Computed values

A chlorine substitutional on oxygen (Cl_O) in baddeleyite (zirconium(IV) oxide) (charge 0, spin 1/2, on the O site with 3 Zr at a mean 2.09 Å, about C1 symmetry, nucleus: Zr with 7 O at 2.06 to 2.30 Å, 3.3 Å from the atom with the most spin) was studied in DFT-HSE06 (remark: hardly checked against measurements for such a metal; much of the isotropic part may be the PAW potential's error; the isotropic part is numerically unsure by about 3 MHz; the orbital term is left out, and may be large; the isotropic part lacks core polarization), where its A(⁹¹Zr) principal value (smallest in magnitude) equals 2.68 MHz, its intermediate-magnitude principal value of the ⁹¹Zr hyperfine tensor equals 4.36 MHz and its ⁹¹Zr principal hyperfine coupling constant of largest magnitude equals 5.29 MHz.